Sc5Pd6Zn in Immm by r²SCAN => bulk elastic modulus 122 GPa
Au2 F8 Mn1 in P-1, triclinic by r2SCAN+U+rVV10 => number of 3d electrons per manganese atom in filled states 4.8, occupied Mn 3d band center relative to the valence band maximum -3.62 eV, number of 5d electrons per gold atom in filled states 8.9, occupied Au 5d band center relative to the valence band maximum -3.15 eV, number of 2p electrons per fluorine atom in filled states 5.6, occupied F 2p band center relative to the valence band maximum -4.21 eV